We ran PBE0@PBE on InAlN2 (space group R3m) and found that its calculated band gap is 2.63 eV. Measurements on Al0.5In0.5N (alloy, wurtzite, P63mc) find an optical gap of 2.56 eV (film, sputtered on sapphire, degenerate n-type 10^20-10^21 cm-3, Burstein-Moss shifted).
When α-AsS (shear strain of +5.4% between the [010] and [001] directions) is calculated with r²SCAN+D4, the calculated band gap is 1.79 eV. In the lab, unstrained AsS (realgar, P21/c) shows a band gap of 2.5 eV.
We ran HSE06@PBE on cubic HfO2 and found that its calculated band gap is 5.50 eV. In the lab, HfO2 (monoclinic, P21/c) shows a band gap of 5.7 eV.
When VWC2 (space group P-6m2) (shear strain of +6.75% between the [1-100] and [0001] directions) is calculated with DFT (PBEsol), the calculated band gap is 0.00 eV.
We ran DFT (PBE) on Fe2O3 (space group R-3c) and found that its calculated band gap is 0.00 eV. Measurements on Fe2O3 (α) find a band gap of 2.1 eV (approximate, n-type).
We ran GW (G₀W₀@PBE) on ScGaAl2N4 (space group Pm) and found that its calculated band gap is 4.43 eV.
When SrLaGaO4 (space group I4mm) ((100) biaxial strain, ε = -1%) is calculated with HSE06@PBE, the calculated band gap is 5.22 eV.
We ran DFT-LDA on Rh3Co7 (space group P3m1) (+2% biaxial strain in the (0001) plane, other dimensions held) and found that its calculated band gap is 0.00 eV.
When La2SnN2S2 (space group P-6m2) (under 1 GPa pressure) is calculated with LAK, the calculated band gap is 0.00 eV.
When SnGeO2 (space group Pnma) is calculated with HSE06@PBE, the calculated band gap is 2.77 eV.
When trirutile Cr2TeO6 ((001) biaxial strain, ε = -0.75%) is calculated with DFT (PBE) (remark: not the ground state), the calculated band gap is 0.00 eV.
We ran PBEsol+SOC on Ti6ZnSn (space group P-6m2) ((11-20) biaxial strain, ε = +1%) and found that its calculated band gap is 0.00 eV.
When LiCdN (space group P21/c) is calculated with PBE+D3(BJ), the calculated band gap is 0.00 eV.
We ran HSE03 on Sr2ZrTiO6 (space group I4/m) (+1% strain applied along the [001] axis) and found that its calculated band gap is 3.92 eV.
When FeCoPd (space group P3m1) is calculated with RPBE, the calculated band gap is 0.00 eV.
We ran DFT (r2SCAN) on a freestanding sheet of AlCl3 (+1% in-plane biaxial strain) and found that its calculated band gap is 6.27 eV.
When Ni2Au2In3Sn3 (space group P3m1) ((10-10) biaxial strain, ε = +0.8%) is calculated with DFT (PBE), the calculated band gap is 0.00 eV.
When wurtzite AlAs (space group P63mc) is calculated with HSE06@PBE, the calculated band gap is 2.37 eV. Measurements on AlAs (zincblende, F-43m) find a band gap of 2.15 eV (298 K).
When CoPdSbAs (space group Pmm2) ((001) biaxial strain, ε = -1.2%) is calculated with DFT (r2SCAN), the calculated band gap is 0.00 eV.
When GeTiO3 (space group Amm2) is calculated with PBE+U, the calculated band gap is 2.25 eV.
We ran hybrid DFT (HSE06) on BaPbTi2O6 (space group P4/mmm) and found that its calculated band gap is 3.08 eV.
When CaNSe3 (space group R-3) is calculated with DFT-LDA, the calculated band gap is 0.00 eV.
When CuAu-type GaInP2 (under 1.5 GPa pressure) is calculated with GW (G₀W₀@PBE), the calculated band gap is 1.69 eV. Experimentally, Ga0.5In0.5P (alloy, F-43m) at ambient pressure has a band gap of 1.85 eV (direct).
When MgZnSi2N4 (space group P21) is calculated with PBE0@PBE, the calculated band gap is 5.88 eV.